First-principles data

- Au3Ag2In2Sn3 (Pm), at 3 GPa: GGA-PBEsol density of states within about 0.2 eV of the Fermi energy 0.362 states/eV per atom
- SnZnO2 (P-4m2): GGA-PBEsol density of states within about 0.2 eV of the Fermi energy 0.059 states/eV per atom
- Ba2NbSnO6 (P4/mmm), -2.25% biaxial strain in the (001) plane, other dimensions held: GGA-PBE density of states within about 0.2 eV of the Fermi energy 0.318 states/eV per atom
- bcc Fe (Im-3m): LDA density of states within about 0.2 eV of the Fermi energy 0.975 states/eV per atom, average v_F 3.988 10⁵ m/s, spin polarization near the Fermi level 45.05 %, max. atomic spin moment m_s 2.182 μ_B [experiment: ordered moment 2.175 μB (α, for Fe, 300 K, spin moment)]
- MnVO4 (Cmmm): LDA density of states within about 0.2 eV of the Fermi energy 0.526 states/eV per atom, spin polarization near the Fermi level -36.76 %, max. atomic spin moment m_s 2.287 μ_B
- Ni2AsSb (P-6m2), at 4 GPa: PBEsol+SOC density of states within about 0.2 eV of the Fermi energy 0.493 states/eV per atom, average v_F 5.863 10⁵ m/s
- VAl (P4/mmm): GGA-PBE density of states within about 0.2 eV of the Fermi energy 0.723 states/eV per atom, average v_F 3.588 10⁵ m/s, elastic constant C11 309.3 GPa, elastic constant C12 27.76 GPa, elastic constant C13 97.31 GPa, elastic constant C33 234.0 GPa
- Ta2VC3 (Immm), +2.4% biaxial strain in the (001) plane, other dimensions held: r2SCAN+rVV10 density of states within about 0.2 eV of the Fermi energy 0.461 states/eV per atom
- CoCu2Al6 (P-3m1): GGA-PBEsol density of states within about 0.2 eV of the Fermi energy 0.389 states/eV per atom
- ZrNiSi2 (Pmn21), -0.75% biaxial strain in the (100) plane: GGA-PBEsol density of states within about 0.2 eV of the Fermi energy 0.281 states/eV per atom, ΔE vs. the undeformed cell 1.241 meV atom⁻¹, average of the two in-plane principal stresses (tension taken as positive) -1.933 GPa
- InAuPdBi (F-43m), on the lattice of InAuPdSn: LDA density of states within about 0.2 eV of the Fermi energy 0.735 states/eV per atom, average v_F 5.500 10⁵ m/s
- AuSn4 (Ccce): GGA-PBEsol density of states within about 0.2 eV of the Fermi energy 0.409 states/eV per atom
- TiCl2 (P-3m1): PBE+D3(BJ) density of states within about 0.2 eV of the Fermi energy 0.660 states/eV per atom, spin polarization near the Fermi level 14.80 %
- NbMoS2Se2 (P3m1), -2.4% biaxial strain in the (0001) plane: PBE+D3(BJ) density of states within about 0.2 eV of the Fermi energy 0.456 states/eV per atom, ΔE vs. the undeformed cell 16.84 meV atom⁻¹, average of the two in-plane principal stresses (tension taken as positive) -5.865 GPa
- LiAlPb2O6 (P4/mmm): LDA (remark: doubtful) density of states within about 0.2 eV of the Fermi energy 0.184 states/eV per atom
- Ba3Ca (P63/mmc): r²SCAN density of states within about 0.2 eV of the Fermi energy 1.667 states/eV per atom